According to one-shot HSE06 on r²SCAN+rVV10 orbitals and geometries, a freestanding (011)-oriented ZrO2 thin film 6 cation layers thick, cut from the ferroelectric orthorhombic Pca2_1 phase (polar axis c, with 1 × (OH⁻ added on the positive face and H⁺ added on the negative face) per 38 Å² cell) (remark: not checked against measurements; sensitive to the arrangement of H; the k-mesh can miss a band edge) has an electron affinity from the bulk CBM at the positive polar surface of 2.36 eV and a depth of the bulk conduction band minimum below the vacuum level of the negative polar face of 1.33 eV.
According to r²SCAN+rVV10, a free-standing (100) film of 6 cation layers cut from polar orthorhombic (Pca21) HfO2 (polar axis c, with 1 × (3 O replaced by 2 N) on each face per 25 Å² cell) (remark: not checked against measurements; the k-mesh can miss a band edge) has a depth of the bulk conduction band minimum below the mean vacuum level of the two faces of 2.87 eV.
According to r²SCAN+rVV10, a free-standing (101) film of 10 cation layers cut from rutile (P42/mnm) TiO2 (bare) (remark: not checked against measurements; the k-mesh can miss a band edge) has a depth of the bulk conduction band minimum below the mean vacuum level of the two faces of 4.70 eV.
According to one-shot HSE06 on r²SCAN+rVV10 orbitals and geometries, a free-standing (101) film of 3 cation layers cut from tetragonal (P42/nmc) Hf0.5Zr0.5O2 (indexed on a 3.6 × 3.6 × 5.2 Å cell, Hf and Zr in alternate planes, bare) (remark: not checked against measurements; it may have no barrier to the lower form; only metastable; the k-mesh can miss a band edge) has an electron affinity (EA) from the bulk conduction band minimum, higher-vacuum-level face of 2.35 eV and a bulk-referenced electron affinity (lower-vacuum-level side) of 2.31 eV.
At the one-shot HSE06 on r²SCAN+rVV10 orbitals and geometries level, a free-standing (-201) film of 8 cation layers cut from β (C2/m) Ga2O3 (indexed on a 12.2 × 3.0 × 5.8 Å cell, bare) (remark: not checked against measurements; the k-mesh can miss a band edge) shows a depth of the bulk conduction band minimum below the mean vacuum level of the two faces of 5.07 eV.